First-principles data

Within r²SCAN, MnRuGa6 in Cmmm is found to have a maximum local moment m_max of 1.69 μ_B, a saturation magnetization of 0.00 T and an energy gain of the FM state over the most stable alternative spin configuration of -31 meV per magnetic atom.
Zr2SnO2(101) surface in I4/mmm was studied in r²SCAN, where its surface energy σ equals 1.14 J/m².
Within r2SCAN+U, Lu4Cu4O9 in P21/m is found to have an enthalpy of formation of -2.56 eV atom⁻¹.
MnCu2 in P4/nmm was studied in r²SCAN, where its cell volume per atom equals 12.5 Å^3/atom.